Simulation summary

At the r2SCAN+rVV10 level, SnTaF7 (No. 11) shows a formation energy per atom of -3.18 eV/atom.
At the DFT-r2SCAN level, CuGa5O8 (F-43m) shows an average volume per atom of 10.3 A^3/atom.